Calculations on PbIn$_{2}$O$_{4}$ (space group Ama2) with HSE06@PBE yield a theoretical energy gap of 3.6 eV. Calculations on In2GaAlSe6 (space group R3) with SevenNet-l3i5 (machine-learned potential) yield an arithmetic mean of the Voigt and Reuss shear moduli of 12.31 GPa, a Young's modulus E in the Hill approximation of 34.57 GPa, a c$_{11}$ of 88.31 GPa, a c$_{12}$ of 56.95 GPa, a c$_{13}$ of 39.57 GPa and a c$_{33}$ of 92.26 GPa. With PBEsol, we obtain for HfCoNiSi2 (space group I-4m2) a ⟨ρλ⟩ (orientational average) of 10.56 10⁻¹⁶ Ω m², a bulk resistivity × MFP, basal plane of 13.32 10⁻¹⁶ Ω m² and a ρ$_{0}$ × λ (∥ c) of 7.470 10⁻¹⁶ Ω m². With RPBE, we obtain for MoAg (space group Cmmm) a theoretical energy gap of 0.0 eV.